Computed values

r2SCAN with half a core hole predicts that an O atom (of a hydroxyl; neighbours Zn at 1.96 Å (which has 4 O), Zn at 2.01 Å (4 O), In at 2.36 Å (5 O); H at 0.980 Å; 0.98 Å from the defect) at interstitial H (charge +1; as a hydroxyl; nearest metals Zn at 2.3 Å, Zn at 2.4 Å, Zn at 2.5 Å, Zn at 2.6 Å and In at 2.7 Å) in amorphous indium gallium zinc oxide with an atomic ratio of In:Ga:Zn = 1:1:4 (1 eV smearing, energy calibration from the experimental ZnO peak position) (remark: such values missed their lab check; a learned potential made the glass) has an onset of the O K-edge absorption (where the cross-section reaches 0.25 Mb) of 533.92 eV, a centroid of the O K-edge absorption (over 528 to 548 eV) of 539.96 eV, a peak energy of the O K-edge absorption (1st of 2 peaks) of 539.3 eV and a peak energy of the O K-edge absorption (2nd of 2 peaks) of 544.4 eV.